First-principles data

Q: What does transition-state theory on optB88-vdW//r2SCAN+rVV10 give for the reaction Ru(chd)(CO)3 → Ru(chd)(CO)2* + CO* (Ru(chd)(CO)3 = tricarbonyl(1,3-cyclohexadiene)ruthenium) at a full inhibitor layer of butanethiol (bound by BuSH → C4H9S* + ½ H2; 6.1 per nm²), less one molecule per cell, on clean (111) surface of copper (1.48 nm² periodic slab, gas held at 10 Pa) (remark: not checked against measurements; with estimated vibrations)?
A: The common logarithm of the forward reaction rate coefficient (per second, from the adsorbed state) at 250 °C is -15.8.

Q: What does transition-state theory on ωB97M-V//r2SCAN+rVV10 give for the reaction Hf(NMe2)4 → HfC8H24N4(H)* (in which the surface's O-H bond parts, with what it took from the surface in brackets; Hf(NMe2)4 = tetrakis(dimethylamido)hafnium) at a full inhibitor layer of FC6H4NH2 (bound by FC6H4NH2 + OH* → C6H5NF* + H2O; 3.3 per nm²) on amorphous HfO2 surface bearing 6.7 OH groups per nm² (1.19 nm² periodic slab, gas held at 10 Pa) (remark: not checked against measurements; one patch of a glass that a learned potential made; with estimated vibrations)?
A: The common logarithm of the forward reaction rate coefficient (per second, from the adsorbed state) at 250 °C is 6.1.

Q: What does transition-state theory on rev-vdW-DF2//r2SCAN+rVV10 give for the reaction [C6H6N]* + Hf(MeCp)2Me2 → Me* + [C6H6N]Hf(MeCp)2Me* (Hf(MeCp)2Me2 = dimethylbis(methylcyclopentadienyl)hafnium) at a full inhibitor layer of aniline (bound by aniline → C6H6N* + ½ H2; 1.9 per nm²), less one molecule per cell, on clean (0001) surface of ruthenium (1.57 nm² periodic slab, gas held at 10 Pa) (remark: not checked against measurements; from a constrained structure, not a true saddle; the true top may be higher; with estimated vibrations)?
A: The common logarithm of the forward reaction rate coefficient (per second, from the adsorbed state) at 250 °C is 4.7.

Q: What does transition-state theory on rev-vdW-DF2//r2SCAN+rVV10 give for the reaction O-[C6H11]* + HfCl4 → O-HfCl3* + [C6H11]Cl at a full inhibitor layer of 3-hexyne (bound by hexyne + H* → C6H11*; 3.1 per nm²) on O-terminated TiN(111) with 1 ML O on the sites of the next N layer and H on 1/3 of the O atoms (1.62 nm² periodic slab, gas held at 10 Pa) (remark: not checked against measurements; from a constrained structure, not a true saddle; with estimated vibrations)?
A: The common logarithm of the forward reaction rate coefficient (per second, from the adsorbed state) at 250 °C is -31.4.

Q: What does transition-state theory on rev-vdW-DF2//r2SCAN+rVV10 give for the reaction O-H* + Si(NCO)4 → O-Si(NCO)3* + HNCO at a full inhibitor layer of (dimethylamino)trimethylsilane (bound by SiMe3(NMe2) + H* → SiC3H9* + C2H7N; 2.8 per nm²) on amorphous SiO2 surface bearing 4.1 OH groups per nm² (1.45 nm² periodic slab, gas held at 10 Pa) (remark: not checked against measurements; one patch of a glass that a learned potential made; the slab has a lower form; with estimated vibrations)?
A: The common logarithm of the forward reaction rate coefficient (per second, from the adsorbed state) at 250 °C is -14.1.

Q: What does transition-state theory on optB88-vdW//r2SCAN+rVV10 give for the reaction Hf(NMe2)4 → Hf(NMe2)3* + NMe2* (Hf(NMe2)4 = tetrakis(dimethylamido)hafnium) at a full inhibitor layer of butyltrihydroxysilane (bound by Si(nBu)(OH)3 → SiC4H11O3* + ½ H2; 5.4 per nm²), less one molecule per cell, on clean (110) surface of tungsten (1.48 nm² periodic slab, gas held at 10 Pa) (remark: not checked against measurements; from a constrained structure, not a true saddle; the inhibitors move aside, over an unknown barrier; the reference layer relaxed to a lower form; with estimated vibrations)?
A: The common logarithm of the forward reaction rate coefficient (per second, from the adsorbed state) at 250 °C is -46.1.

Task: estimate the transition-state theory on optB88-vdW//r2SCAN+rVV10 result for the reaction GaCl3 → GaCl2* + Cl* at a full inhibitor layer of aniline (bound by aniline + OH* → C6H6N* + H2O; 4.5 per nm²), less one molecule per cell, on amorphous Al2O3 surface bearing 7.2 OH groups per nm² (1.11 nm² periodic slab, gas held at 10 Pa) (remark: not checked against measurements; from a constrained structure, not a true saddle; one patch of a glass that a learned potential made; the slab has a lower form; the top may be a constrained point on the way into the layer; with estimated vibrations).
Answer: common logarithm of the forward reaction rate coefficient (per second, from the adsorbed state) at 250 °C 10.4

Q: What does transition-state theory on HSE06-D3(BJ)//r2SCAN+rVV10 give for the reaction MoO2(acac)* + H2 → (MoO2(acac)·H2)* (with its H-H bond parted) on amorphous TiO2 with 4.1 OH per nm², carrying the product of O-H* + MoO2(acac)2 → O-MoO2(acac)* + Hacac (1.46 nm² cell, gas at 10 Pa) (remark: not checked against measurements; one patch of a glass that a learned potential made; the precursor's own reaction is doubtful; with estimated vibrations)?
A: The common logarithm of the forward reaction rate coefficient (per second, from the adsorbed state) at 250 °C is -8.0.